Calculated properties

crystal; space group; system; functional; VBM depth below vacuum [eV]
BaAl₂Te₄ (barium aluminum telluride); No. 125; (100) surface plane, 16.9 Å film; HSE; 6.05
SrCF; No. 12; (010) surface plane, 10.2 Å film; HSE; 5.35
LaTlI; P-3m1; sheet, 1 layer; rVV10; 4.21
ordered LiBr₀.₅I₀.₅; No. 122; (110) surface plane, 8.6 Å film; LDA; 6.87